First-principles data

tetragonal Ta3Nb2Au [P4/mmm] by r²SCAN+SOC -> E_form -0.05 eV/atom
monoclinic Sr2BiSbO4BrCl [Pm] by PBEsol -> E_form -2.10 eV/atom
orthorhombic La2Cu4AsP3 [Amm2] by MACE-MPA-0 (machine-learned potential) -> E_form -0.74 eV/atom
CdHg4Te5 [Imm2] by PBEsol -> E_form -0.19 eV/atom
monoclinic Y2Au2Zn2Hg [C2/m] by r²SCAN -> E_form -0.64 eV/atom
tetragonal Co4Ga [I4/m] by r²SCAN (remark: doubtful) -> E_form -0.06 eV/atom
orthorhombic AgCdHgAlS4 [Ama2] by PET-OMat-S (machine-learned potential) -> E_form -0.52 eV/atom
orthorhombic Mg2CdY3Cu3 [Amm2] by HSE06 -> E_form -0.27 eV/atom